Calculated properties

1. monoclinic HfO2 (P21/c), Br on O's site, charge 0, spin 1/2, on the O site with 3 Hf at a mean 2.08 Å, about C1 symmetry: DD-PBE0 on HSE06 geometries combined contribution of all bromine atoms to the net spin magnetisation 0.01 electrons, combined contribution of all hafnium atoms to the net spin magnetisation 0.67 electrons, combined contribution of all oxygen atoms to the net spin magnetisation 0.32 electrons